PBEsol on r2SCAN geometries gives the recoil ejection of O from the surface of α-quartz SiO2(0001) with 9.7 F per nm² (kick along the outward normal to the O atom, which has 2 O-Si bonds to the surface and lies 1.87 Å below the highest atom, 1.44 nm² cell at 0 K) (remark: not checked against measurements) an unrelaxed removal energy of neutral O (all atoms fixed) of 9.66 eV.
ωB97M-V//ωB97X-D3(BJ) gives the gas-phase dissociation AsI3⁻ → AsI2 + I⁻ (remark: not checked against measurements) a dissociation energy (T = 0 K) of 1.07 eV.
rev-vdW-DF2 predicts that dissociation of adsorbed SiClCH2CHCH2 into adsorbed SiCH2CHCH2 and an adsorbed Cl atom on Si-terminated MnP-type RhSi(011) (axes b < a < c) (remark: not checked against measurements) has a ΔrE for separately adsorbed species of -0.07 eV.
harmonic transition-state theory on rev-vdW-DF2 predicts that the reaction Si2H6* → 2 SiH3* on Ir(111) precovered with 7.8 Si per nm² (1.03 nm² cell) (remark: this method missed its lab check on clean surfaces' barriers) has a log10 of the forward rate constant in s⁻¹ at 200 °C of 3.5, a log10 of the forward rate constant in s⁻¹ at 300 °C of 4.8, a log10 of the forward rate constant in s⁻¹ at 400 °C of 5.7, a log10 of the reverse rate constant in s⁻¹ at 300 °C, per site at unit coverages of -5.8 and a log10 of the fraction of gas-phase collisions with the surface that lead to reaction at 300 °C of -7.2.